Calculated properties

1. tetragonal MnLiP (P4/nmm): r2SCAN shifted to the HSE06 gap ordinary refractive index at 589 nm 3.97, refractive index nc at 589 nm 3.41
2. hexagonal Zn3Pt2Sc3 (P-62m): DFT (r2SCAN) Vzz(Sc) 4.61 ×10²¹ V/m², asymmetry parameter of the electric field gradient at Sc 0.03, absolute value of eQV_zz/h at the scandium nucleus 24.5 MHz, highest Sc NQR frequency 5.25 MHz, Vzz(Zn) 6.24 ×10²¹ V/m², asymmetry parameter of the electric field gradient at Zn 0.54
3. Y8P3NSe3 (R-3m): DFT (r2SCAN) ε1 at 633 nm 1.3, dielectric loss factor ε″ at 633 nm wavelength 5.3
4. tetragonal Zn3V (P4/mmm): DFT (r2SCAN) bare Drude plasma energy 3.25 eV, lowest principal unscreened plasma frequency 2.77 eV, ħω of the lowest plasmon 14.55 eV, solar absorptance at zero transmittance 48 %, VLT (10 nm film) 23 %, hyperbolic bandwidth 0.00 eV
5. hexagonal Nb4GeC2P (P-6m2): DFT (r2SCAN) bare Drude plasma energy 4.34 eV, lowest principal unscreened plasma frequency 4.23 eV, ħω of the lowest plasmon 21.26 eV, solar absorptance at zero transmittance 43 %, VLT (10 nm film) 22 %, hyperbolic bandwidth 0.00 eV
6. trigonal PdAg2Cs3F9 (P-3m1): DFT (r2SCAN) energy separation ΔE to the next valence band 0.00 eV
7. HfTi5N4 (C2/m): DFT (r2SCAN) maximum ρλ over the transport axes 22.5 ×10⁻¹⁶ Ω m²
8. orthorhombic NpCe2BaN5 (Immm): DFT (r2SCAN) electron band mass 27.00 m0
9. monoclinic Sn2Ni2Y (C2/m): DFT (r2SCAN) (remark: metallic, and in good metals electrons carry most of the heat) Pugh's ratio B/G 3.24, longitudinal speed of sound 4.35 km s⁻¹, transverse elastic wave velocity vt 2.04 km s⁻¹, Debye velocity 2.29 km s⁻¹, Debye temp. 254 K, amorphous limit of the lattice thermal conductivity 0.65 W/m-K
10. hexagonal ZnLa5Si3 (P-62m): DFT (r2SCAN) second-order elastic constant C11 90.1 GPa, second-order elastic constant C12 60.1 GPa, second-order elastic constant C13 33.6 GPa, second-order elastic constant C33 70.9 GPa, second-order elastic constant C44 21.7 GPa
11. monoclinic SnAg2K2Se4 (P2/c): r2SCAN+rVV10 bulk elastic modulus 28 GPa
12. rhombohedral TaCuO3 (R-3): DFT (r2SCAN) absolute value of eQV_zz/h at the tantalum nucleus 1239 MHz, highest Ta NQR frequency 266 MHz, Vzz(O) 2.55 ×10²¹ V/m², asymmetry parameter of the electric field gradient at O 0.35, absolute value of eQV_zz/h at the oxygen nucleus 1.58 MHz, highest O NQR frequency 0.462 MHz
13. Fr2GeB4O9 (C2): DFT (r2SCAN) effective hole mass along a direction tilted 2° from the normal to the b–c plane 5.6 m0
14. cubic NiMgTl2F6 (Fm-3m): r2SCAN+U absolute local spin moment on Ni including SOC 1.77 Bohr magnetons
15. orthorhombic LuK3P2 (Ibam): r2SCAN+rVV10 shifted to the HSE06 gap RI at 589 nm (along a) 2.49, real part of the refractive index for E ∥ b at 589 nm 2.54, refractive index nc at 589 nm 2.66
16. hexagonal ZrBaGe3O9 (P-6c2): DFT (r2SCAN) absolute value of eQV_zz/h at the zirconium nucleus 1.68 MHz, highest Zr NQR frequency 0.504 MHz, Vzz(Ge) 6.31 ×10²¹ V/m², asymmetry parameter of the electric field gradient at Ge 0.77, absolute value of eQV_zz/h at the germanium nucleus 29.9 MHz, highest Ge NQR frequency 4.74 MHz